First-principles data

## reaction Ru(EtCp)* + O* → Ru* + cyclo[C(CH2CH3)(O)CHCHCHCH]* on Ru(10-15)
rev-vdW-DF2 results
remark: this method missed its lab check; the saddle is only one stage's, and another may be higher; the barrier may be far too high, as the path may not begin at the reactant's lowest pose; DFT didn't follow the whole path
activation energy relative to the separately adsorbed reactants: 2.66 eV

## the reaction Ti(N(CH3)2)2Cl* + AlH3Cl* → TiH(N(CH3)2)2Cl* + AlH2Cl* on Al-terminated Al3Ti(110)
r²SCAN+rVV10//rev-vdW-DF2 results
remark: the same calculation in rev-vdW-DF2 missed its lab check
activation energy relative to the separately adsorbed reactants: 0.46 eV

## CH2CHCH2 + O → CH2CCH2 + OH reaction with all species adsorbed on Ir(111)
r²SCAN+rVV10//rev-vdW-DF2 results
remark: the same calculation in rev-vdW-DF2 missed its lab check
activation energy relative to the separately adsorbed reactants: 1.48 eV

## the reaction cyclo[CH(O)CHCH2CH2CHCH]* + O* → cyclo[CH(O)CHCH2CHCHCH]* + OH* on Rh(211)
RPBE//rev-vdW-DF2 results
activation energy relative to the separately adsorbed reactants: 1.25 eV

## the reaction MoO2(acac)2* + O* → MoO2(acac)* + CH3C(O)2CHC(CH3)O* on Mo(111), acac: acetylacetonate
rev-vdW-DF2 results
remark: this method missed its lab check; the saddle is only one stage's, and another may be higher; the barrier may be too low, as DFT didn't follow the whole path; DFT didn't follow the whole path
activation energy relative to the separately adsorbed reactants: 1.24 eV

## AlH(CH3)2Cl* + CoCl* -> AlH(CH3)Cl* + Co(CH3)Cl* on Al/Co-terminated CoAl (110)
RPBE//rev-vdW-DF2 results
remark: the program warned about an electronic state; a lower minimum lies just before the saddle; only an estimate, as no saddle converged; further bonds break past the saddle
activation energy relative to the separately adsorbed reactants: 0.97 eV

## elementary step *Al(C2H5) + *H → *Al + *C2H6 on the Al-terminated (100) surface of RuAl
rev-vdW-DF2 results
remark: this method missed its lab check; a lower minimum lies just before the saddle
activation energy relative to the separately adsorbed reactants: 1.35 eV

## reaction MoO2Cl2* + H* → MoO2Cl* + HCl* on Mo/Si-terminated tetragonal MoSi2(110)
rev-vdW-DF2 results
remark: this method missed its lab check; probably too high; only an estimate, as no saddle converged
activation energy relative to the separately adsorbed reactants: 1.65 eV

## reaction Ti(N(CH3)2)3(Cp)* + H* → Ti(N(CH3)2)2(Cp)* + HN(CH3)2* on Si-terminated C54-TiSi2(111)
rev-vdW-DF2 results
remark: this method missed its lab check; the saddle is only one stage's, and another may be higher; DFT didn't follow the whole path
activation energy relative to the separately adsorbed reactants: 0.86 eV

## elementary step NH3* + I* → NH2* + HI* on TiSi(210) with Si termination (b < c < a setting)
rev-vdW-DF2 results
remark: this method missed its lab check; a lower minimum lies just before the saddle
activation energy relative to the separately adsorbed reactants: 1.73 eV

## CH3CH2OH + I → CH3CH2O + HI reaction with all species adsorbed on Cu(111)
r²SCAN+rVV10//rev-vdW-DF2 results
remark: the same calculation in rev-vdW-DF2 missed its lab check; only an estimate, as no saddle converged
activation energy relative to the separately adsorbed reactants: 1.70 eV

## ScBr3* + AlCl2* -> AlBrCl2* + ScBr2* on Al/Sc-terminated Al3Sc (111)
RPBE//rev-vdW-DF2 results
remark: the barrier may be too low, as DFT didn't follow the whole path; the top lies below the separated reactants or products
activation energy relative to the separately adsorbed reactants: 0.76 eV

## reaction RhF* + H* → Rh* + HF* on Si-terminated MnP-type RhSi(011) (axes b < a < c)
RPBE//rev-vdW-DF2 results
remark: a bond is so stretched that an adsorbate may be little more than its pieces; the saddle is only one stage's, and another may be higher; the barrier may be far too high, as the path may not begin at the reactant's lowest pose; the path may not begin at the reactant's pose; DFT didn't follow the whole path
activation energy relative to the separately adsorbed reactants: 1.31 eV

## CH2CC + O → CHCC + OH reaction with all species adsorbed on Ni(111)
rev-vdW-DF2 results
remark: this method missed its lab check
activation energy relative to the separately adsorbed reactants: 1.35 eV

## reaction Ir(Me-amd)* + H* → Ir* + HMe-amd* on Al/Ir-terminated IrAl(110), HMe-amd: N,N'-dimethylacetamidine, Me-amd: N,N'-dimethylacetamidinate
optB88-vdW//rev-vdW-DF2 results
remark: the same calculation in rev-vdW-DF2 missed its lab check
activation energy relative to the separately adsorbed reactants: 1.24 eV

## reaction Rh(acac)* + H* → Rh* + Hacac* on Al/Rh-terminated RhAl(110), Hacac: acetylacetone (enol), acac: acetylacetonate
rev-vdW-DF2 results
remark: this method missed its lab check; a much lower path may exist; an earlier saddle may be higher
activation energy relative to the separately adsorbed reactants: 1.74 eV

## reaction Cu(dmap)2* + H* → Cu(dmap)* + Hdmap* on Al-terminated θ-CuAl2(001), Hdmap: 1-dimethylamino-2-propanol, dmap: 1-dimethylamino-2-propoxide
RPBE//rev-vdW-DF2 results
remark: an earlier saddle may be higher
activation energy relative to the separately adsorbed reactants: 1.50 eV

## step in which adsorbed Ti(NH2)F3 and adsorbed H react to give adsorbed Ti(NH2)F2 and adsorbed HF on N/Ti-terminated TiN(100)
r²SCAN+rVV10//rev-vdW-DF2 results
remark: the same calculation in rev-vdW-DF2 missed its lab check; freeing the products takes more than this barrier; a reactant or product has no intact minimum
activation energy relative to the separately adsorbed reactants: 2.62 eV

## the reaction NbF2* + H* → NbF* + HF* on Si-terminated NbSi2(10-12)
r²SCAN+rVV10//rev-vdW-DF2 results
remark: the same calculation in rev-vdW-DF2 missed its lab check; the surface itself rearranges; the saddle is only one stage's, and another may be higher; DFT didn't follow the whole path; the saddle is mainly another motion than the bond's breaking
activation energy relative to the separately adsorbed reactants: 1.61 eV

## WOCl4 + B → WOCl3 + BCl reaction with all species adsorbed on W(110)
rev-vdW-DF2 results
remark: this method missed its lab check; the barrier may be far too high, as the path may not begin at the reactant's lowest pose
activation energy relative to the separately adsorbed reactants: 0.63 eV

## HF(ads) + O(ads) → OH(ads) + F(ads) on Si-terminated tetragonal WSi2(112)
RPBE//rev-vdW-DF2 results
remark: the surface itself rearranges; a lower minimum lies just before the saddle; the saddle is mainly another motion than the bond's breaking; the top lies below the separated reactants or products
activation energy relative to the separately adsorbed reactants: -0.16 eV

## conversion of SiCl* + H* to HCl* + Si* over IrSi(011) with Si termination (b the shortest axis, c the longest)
rev-vdW-DF2 results
remark: this method missed its lab check
activation energy relative to the separately adsorbed reactants: 1.51 eV

## reaction Ni(iPr-amd)2* + H* → Ni(iPr-amd)* + HiPr-amd* on Ni/Si-terminated NiSi(111), HiPr-amd: N,N'-diisopropylacetamidine, iPr-amd: N,N'-diisopropylacetamidinate
RPBE//rev-vdW-DF2 results
remark: the path may rise further; the barrier may be far too high, as the path may not begin at the reactant's lowest pose; only an estimate, as no saddle converged
activation energy relative to the separately adsorbed reactants: 1.86 eV